At the r²SCAN level, the (100) surface of Sc5Fe (space group C2/m) (15.3 Å film) shows a nearest-neighbor distance averaged over all atoms of 2.751 Å, a film thickness measured between the outermost atomic centers of 13.45 Å and a minimum distance between any two atoms of 2.606 Å.